Simulation summary

Within r²SCAN, ZrTi$_2$As$_2$ in #62 is found to have a theoretical band gap of 0.00 eV.

SrAgBi in #194 was studied in GGA-PBE, where its theoretical band gap equals 0.00 eV.

Within r²SCAN, LuPtC2 in Amm2 is found to have a theoretical band gap of 0.00 eV.

Within r²SCAN, Fe$_4$Co$_5$Ge$_3$ in #156 is found to have a theoretical band gap of 0.00 eV.

Within HSE, Hf$_2$N$_2$Te in #164 is found to have a theoretical band gap of 0.00 eV.

Within r2SCAN+U, GdCdAlTiO$_6$ in #4 is found to have a theoretical band gap of 3.71 eV.

Within HSE, RbLiLu2S4 in R-3m is found to have a theoretical band gap of 3.12 eV.

Within PBE0, LiYbAlF$_6$ in #163 is found to have a theoretical band gap of 3.75 eV.